Computed values

HSE06 gives the N-Zn pair (NO–ZnAl) in alpha-aluminum(III) oxide (ground-state structure at each charge state q) (remark: the supercell may bias an open shell's anisotropy; not checked against measurements) a lowest principal value of the force dipole tensor at defect charge q = 0 (positive when it dilates the crystal) of 9.0 eV, a second-largest principal component of the elastic dipole tensor for charge state 0 (positive if the defect expands the lattice) of 10.5 eV and a maximum eigenvalue of the elastic dipole tensor Pij for q = 0 (positive = expansive) of 18.0 eV.